Within DFT-r2SCAN, an In atom (neighbours O at 2.08, 2.13, 2.13, 2.15 and 2.35 Å; nearest metal In at 3.19 Å; 2.75 Å from the defect) at an O vacancy (charge +2; the missing O was bonded to 2 In and 2 Zn; nearest metals In at 2.0 Å, Zn at 2.4 Å, In at 2.7 Å, Zn at 2.8 Å and In at 3.4 Å) in amorphous In-Ga-Zn-O (In:Ga:Zn = 4:1:1) (remark: not checked against measurements; a learned potential made the glass; includes a lasting rearrangement of the glass; without the cell's charged background, about 0.2 eV higher per unit of positive charge; with the core hole its sign may differ) is found to have an initial-state In 1s core-level binding energy shift relative to the In average in the defect-free film of 0.64 eV and a ΔE$_{B}$(In 1s, initial state) with respect to the same site in the defect-free cell of 0.78 eV.

a pair of neutral Ca and Se atoms in vacuum (lowest state identified, atoms colliding head-on, vs. initial relative kinetic energy) was studied in scalar-relativistic r2SCAN (remark: not checked against measurements), where its distance of closest approach at 1000 eV equals 0.535 Å and its distance of closest approach at 3000 eV equals 0.3666 Å.

Within DFT-HSE06, a germanium-for-nitrogen substitution (Ge$_{N}$) in w-aluminium nitride (lowest-energy structure taken separately for each charge) (remark: not checked against measurements) is found to have a change in defect formation energy at -1.5% volumetric strain under hydrostatic deformation, charge state 0 of 370 meV, a change in defect formation energy at +1.5% volumetric strain under hydrostatic deformation, charge state 0 of -363 meV, a change in defect formation energy at -2% biaxial strain in the (001) plane for charge state 0 of 627 meV, a change in defect formation energy at +2% biaxial strain in the (001) plane for charge state 0 of -828 meV, a change in defect formation energy at -1% strain under uniaxial stress along [100] for charge state 0, most favorable orientation of 60 meV and a change in defect formation energy at +1% strain under uniaxial stress along [100] for charge state 0, most favorable orientation of -161 meV.

Within DFT-r2SCAN, N on O's site in amorphous In-Ga-Zn oxide (In:Ga:Zn = 2:1:1) (charge +1, as N bonded to an O, with O bonded to Ga at 1.86 Å, In at 2.53 Å, and N bonded to Zn at 1.98 Å, In at 2.18 Å, In at 2.29 Å) (remark: a learned potential made the glass) is found to have a d(O–N) of 1.532 Å, a highest harmonic vibrational frequency of the defect atoms (host fixed) of 735 cm-1, a Bader charge of that O of -0.90 e and a Bader charge of that N of -0.87 e.

Within r2SCAN+rVV10//rev-vdW-DF2, the surface reaction CCHCHCCCHO_ads → CCHCHCCCO_ads + H_ads on single-crystal Mo(111) (remark: not checked against measurements) is found to have a reaction energy for separately adsorbed reactants and products of -0.35 eV.

As on Ge's site at the extrinsic stacking fault on (111) in Ge (Fd-3m) (charge 0, with its carrier, as in a heavily doped crystal) was studied in r2SCAN (VASP), where its relaxation volume at a bulk-like site far from the fault plane equals 7.4 Å³.

Within rev-vdW-DF2, the cyclic surface species cyclo[C(CH$_{2}$CH$_{3}$)(SiH$_{3}$)CHCHCHCH] on the mixed nickel/silicon-terminated NiSi(111) face (remark: some starts fell apart, so it may be short-lived) is found to have a minimum adsorbate–surface C–Si distance of 1.90 Å, a minimum adsorbate–surface C–Ni distance of 2.11 Å, a r$_{max}$(C–C), adsorbate-internal bonds of 1.55 Å, a d(C–Si) in the adsorbate of 1.93 Å and a r$_{max}$(Si–H), adsorbate-internal bonds of 1.50 Å.

An O atom (bonded to 3 In and 1 Ga at 1.82 to 2.31 Å) in amorphous In-Ga-Zn-O (In:Ga:Zn = 2:1:2) (sample 3, generated by quenching, no defect introduced) was studied in HSE06 on r2SCAN geometries (remark: such values missed their lab check; a learned potential made the glass), where its oxygen-17 quadrupolar coupling C_Q equals -2.41 MHz.

Within r2SCAN + T-matrix and Boltzmann transport, an antimony-for-indium substitution (Sb$_{In}$) in IGZO (R3m, No. 160) (ordered structure, charge state +2, phonon-carrier scattering neglected, directionally averaged) (remark: this method missed its lab check on dopants that give free carriers; the defect's scattering is probably a little low; the real, disordered material conducts heat much less well) is found to have a defect concentration for a 10% reduction in lattice thermal conductivity at 300 K of 1.1e+20 per cm³.

titanium (P6$_{3}$/mmc, No. 194) (sheared along [2$\bar{1}$$\bar{1}$0] on (0001), cell otherwise free to relax) was studied in DFT-r2SCAN (remark: in r2SCAN the structure is unstable, or nearly so, even before it's strained), where its ΔV/V$_{0}$ at shear strain γ = 21% equals -0.4 %.

the Σ9 (114)[1$\bar{1}$0] symmetric tilt boundary in fcc Ag was studied in RPBE (remark: the same calculation in r2SCAN missed its lab check; a lower structure may exist; may depend on the cell's size), where its grain-boundary energy, γ$_{GB}$ equals 0.278 J/m2.

the hcp Hf (21$\bar{3}$2) twin boundary was studied in r2SCAN + Landauer transport (remark: this method missed its lab check; the boundary changed form in its last relaxation), where its areal resistance equals 2.51 fΩ m², its average electron reflection coefficient equals 56.6 % and its Landauer conductance per unit area equals 0.2250 ×10¹⁵ S/m².

Within DFT-HSE06, Cr on Ga's site in wurtzite GaN (P63mc) (charge 0, spin 3/2, about C1 symmetry, nucleus: Ga with 4 N at 1.95 Å, 3.2 Å from the atom with the most spin) is found to have a ⁶⁹Ga quadrupole coupling constant of -1.71 MHz, a η$_{Q}$ of 0.51, a net spin within the atom's Voronoi cell of 0.009 electrons, a spin-up minus spin-down s occupation in the atom's PAW sphere of 0.004 electrons, a net p-electron spin within the atom's projector augmented-wave sphere of 0.005 electrons and a N$_{d}$↑ − N$_{d}$↓ in the atom's PAW sphere of 0.001 electrons.

an unsupported 8-cation-layer HfO$_{2}$ (011) slab cleaved from the monoclinic P21/c phase (NH$_{3}$ uptake: 3 per 37 Å² per face) was studied in r2SCAN+rVV10 (remark: not checked against measurements; sensitive to the arrangement of H), where its vertical distance from cation layer 1 to cation layer 2, counted from the face where the vacuum level is higher equals 1.479 Å, its vertical distance from cation layer 2 to cation layer 3, counted from the face where the vacuum level is higher equals 2.162 Å, its vertical distance from cation layer 3 to cation layer 4, counted from the face where the vacuum level is higher equals 1.519 Å, its vertical distance from cation layer 4 to cation layer 5, counted from the face where the vacuum level is higher equals 2.149 Å, its vertical distance from cation layer 5 to cation layer 6, counted from the face where the vacuum level is higher equals 1.523 Å and its vertical distance from cation layer 6 to cation layer 7, counted from the face where the vacuum level is higher equals 2.150 Å.

The reaction [C6H5N]H* + Hf(NMe2)4 → [C6H5N]Hf(NMe2)3* + HNMe2 (Hf(NMe2)4 = tetrakis(dimethylamido)hafnium) at a full inhibitor layer of aniline (bound by aniline + OH* → C6H6N* + H2O; 2.7 per nm²) on a-TiO$_{2}$ (4.1 OH/nm²) (A = 1.46 nm² per cell) was studied in r2SCAN+rVV10 (remark: not checked against measurements; one patch of a glass that a learned potential made), where its energy of the transition state with respect to the separated reactants equals -0.50 eV, its activation barrier from the adsorbed state equals 1.81 eV, its reaction energy from the separated reactants to the adsorbed products equals -1.53 eV and its reaction energy to the fully separated products, referenced to the separated reactants equals -0.86 eV.

A gain peak (mostly the rock of CH3 bonded to N; the higher in wavenumber of 2 such) in the infrared difference spectrum (after less before, reacting groups only, field normal to the surface, 20 cm-1 line width) of the step Hf(NMe2)4 → Hf(NMe2)3* + NMe2* on clean Ru(0001) surface (in-plane cell area of 1.0 nm²) was studied in r2SCAN+rVV10 (remark: not checked against measurements; the product may have lower forms), where its height-matched single-line IR intensity gained per simulation cell equals 17 km/mol.